DFT results

At the PBEsol level, CuPd5As [P4/mmm] shows a softest optical mode frequency at q = 0 (negative if unstable) of 89.93 cm⁻¹, a basal-plane resistivity due to electron-phonon scattering at room temperature of 9.302 μΩ-cm, a ρ_c (phonon-limited, 300 K) of 8.579 μΩ-cm, an electron-phonon coupling strength λ of 0.205 and an electron mean free path (EMFP) at room temperature of 13.55 nm.
According to PET-OMAD-S (machine-learned potential), Sc3CuIn3Si2 [P-62m, no. 189] has a softest optical mode frequency at q = 0 (negative if unstable) of 91.77 cm⁻¹.
According to PET-OMat-S (machine-learned potential), Ba2PbS3 [P-3m1, no. 164] has a softest optical mode frequency at q = 0 (negative if unstable) of 29.43 cm⁻¹.
At the PET-OMat-S (machine-learned potential) level, B11 TiAu [P4/nmm] (+0.8% uniaxial strain along [001]) shows a softest optical mode frequency at q = 0 (negative if unstable) of 93.31 cm⁻¹.
At the PBEsol level, Be2PN3 [Cmc21] (at 10 GPa) shows a softest optical mode frequency at q = 0 (negative if unstable) of 315.9 cm⁻¹, an average high-frequency dielectric constant of 4.655 and a directionally averaged long-wavelength refractive index of 2.158.
At the r2SCAN level, BaRh2GeAs [I4mm, no. 107] (ε_biax = +3% in the (001) plane) shows a softest optical mode frequency at q = 0 (negative if unstable) of 75.66 cm⁻¹.
At the PET-MAD-S 1.6 (machine-learned potential) level, Pd3PtGeSi3 [P4mm, no. 99] shows a softest optical mode frequency at q = 0 (negative if unstable) of 18.08 cm⁻¹.
According to HSE06, HfNi4Au [F-43m, no. 216] has a softest optical mode frequency at q = 0 (negative if unstable) of 122.9 cm⁻¹.
According to r²SCAN+D3(BJ), Ca2AsPS6 [R3] (-0.5% biaxial strain in the (0001) plane) has a softest optical mode frequency at q = 0 (negative if unstable) of 40.36 cm⁻¹.
At the PBEsol level, alpha-PbO2-type SnO2 [Pbcn, no. 60] (ε_biax = +0.8% in the (001) plane) shows a softest optical mode frequency at q = 0 (negative if unstable) of 135.5 cm⁻¹.
According to rev-vdW-DF2, 2H-PbI2 [P-3m1, no. 164] has a softest optical mode frequency at q = 0 (negative if unstable) of 60.47 cm⁻¹, a directionally averaged lattice thermal conductivity κ_L at room temperature of 0.856 W m⁻¹ K⁻¹, a κ_lat ⊥ c at room temperature of 1.047 W m⁻¹ K⁻¹, a c-axis lattice thermal conductivity at room temperature of 0.476 W m⁻¹ K⁻¹ and a Tr(κ_L)/3 at room temperature with zero isotopic mass variance of 0.856 W m⁻¹ K⁻¹.
According to r2SCAN, MgS [R3m, no. 160] (remark: doubtful: two programs disagree under PBEsol) has a softest optical mode frequency at q = 0 (negative if unstable) of 79.23 cm⁻¹.